Computed values

crystal	system	theory	remark	result
amorphous InGaZnO4 quenched at 270 K/ps	O atom (bonded to 3 Ga; to 1 In and 3 Ga without the defect; 3.61 Å from the defect) at interstitial H (charge -1; as a hydroxyl; nearest metals Ga at 2.5 Å, Ga at 2.6 Å, Zn at 2.6 Å, In at 2.7 Å and Ga at 2.8 Å)	r²SCAN	such values missed their lab check; a learned potential made the glass; it may ionize in a larger cell; metals trap two of the electrons, and in HSE06 such forms are almost never as stable as charge +1; includes a lasting rearrangement of the glass	¹⁷O QCC (C_Q) 3.27 MHz; η (EFG) 0.03
atomic C adsorbed on Rh(111) precovered with 6.0 I per nm²	1.01 nm² cell	r2SCAN+rVV10//rev-vdW-DF2	the same calculation in rev-vdW-DF2 missed its lab check on clean surfaces; the slab's lower magnetic state isn't used	formation energy relative to CH4(g) and H2(g) 2.20 eV; shift in adsorption energy vs. the clean surface (positive if weaker) 0.80 eV